Calculated properties

| Compound | Case | Theory | Remark | Preferred charge state in the p-type limit (Fermi level at the Si0.25Ge0.75 VBM) [e] | Equilibrium charge state with E_F at the conduction band edge of Si0.25Ge0.75 [e] |
|---|---|---|---|---|---|
| near-interface V_O–F complex for SiO2 on strain-relaxed Si0.25Ge0.75(001) | 0.0 Å into the amorphous SiO2 from interface 1 | TASK | one site in one model; shallow levels aren't counted; its depth differs with its charge | 0.00 | -1 |